DFT results

Pu3AgK4Se8 (R-3m) by r²SCAN+rVV10 => K 3p electron count per atom (filled states) 6.0, EF-referenced center of mass of the occupied K 3p partial DOS -13.83 eV, Ag 4d electron count per atom (filled states) 9.9, EF-referenced center of mass of the occupied Ag 4d partial DOS -3.11 eV, Pu 6d electron count per atom (filled states) 2.2, Pu 5f electron count per atom (filled states) 5.1
NiGa3 (Cmcm) by DFT-r2SCAN => principal EFG component Vzz at the Ni site 1.41 ×10²¹ V/m², η of the EFG at Ni 0.75, absolute value of eQV_zz/h at the nickel nucleus 5.50 MHz, frequency of the uppermost Ni NQR line 3.00 MHz
Sc2P (Pnma) by DFT-r2SCAN => resistivity × MFP, worst axis 40.2 ×10⁻¹⁶ Ω m², current spin polarisation P 5 %
Cu3LaSr2O6 (P4/mmm) by DFT-r2SCAN => energy separation to the next valence band of the same spin 0.00 eV
C21H17N (P-1) by r²SCAN+rVV10 => C 2p electron count per atom (filled states) 2.8, occupied C 2p band centre relative to the VBM -4.98 eV, H 1s electron count per atom (filled states) 0.7, occupied H 1s band centre relative to the VBM -5.75 eV, N 2p electron count per atom (filled states) 3.5, occupied N 2p band centre relative to the VBM -3.84 eV
Mg3CaSiN4 (I4_1/a) by DFT-r2SCAN => formation energy -1.20 eV per atom
VTaGeC (P-6m2) by DFT-r2SCAN => optical dielectric constant (real part, 633 nm) 0.50, imaginary part of the dielectric function at 633 nm 18
MnAgO2 (C2/m) by r²SCAN+U => C46 -0.6 GPa
Al6NbZr (P4/mmm) by DFT-r2SCAN => average Bader charge of Zr 0.81 e, average Bader charge of Nb -0.41 e, average Bader charge of Al -0.07 e
ordered In0.25Al0.75Sb (P-43m) by GW (G0W0@r²SCAN) => theoretical band gap 1.67 eV
MoNbMnO6 (P4_2nm) by r²SCAN+U => hydrostatic pressure coefficient of the energy gap -37.8 meV/GPa, theoretical hydrostatic deformation potential of the gap (dE_g/dlnV) 6.83 eV, theoretical logarithmic volume derivative of the minimum direct bandgap 6.60 eV, log-log slope of magnetic moment versus volume 0.16, B 181 GPa
IrSc3Ge3 (Cmcm) by DFT-r2SCAN => Sc 3d electron count per atom (filled states) 1.9, EF-referenced center of mass of the occupied Sc 3d partial DOS -2.01 eV, Ir 5d electron count per atom (filled states) 8.1, EF-referenced center of mass of the occupied Ir 5d partial DOS -3.15 eV, Ge 4s electron count per atom (filled states) 1.3, EF-referenced center of mass of the occupied Ge 4s partial DOS -9.42 eV
NaSb2 (C2/m) by r²SCAN+rVV10 => mh* at 23° from [101] 0.11 m_e, b-axis hole effective mass 0.47 m_e, mh* at 15° from [10−1] 0.92 m_e
Na3PuO6H2 (Fdd2) by r²SCAN+U => formation energy -1.94 eV per atom
Ba2Pd6AuSi (C2/m) by DFT-r2SCAN => Si 3p electron count per atom (filled states) 2.7, EF-referenced center of mass of the occupied Si 3p partial DOS -3.68 eV
CrB-type MnB by DFT-r2SCAN => shear modulus μ 197 GPa, E 470 GPa, Poisson's ratio 0.19, volumetric mass density 6.54 g/cm3, B 253 GPa, universal anisotropy index A^U 0.11; vs experimental value: MnB (orthorhombic, Pnma): density 6.45 g/cm³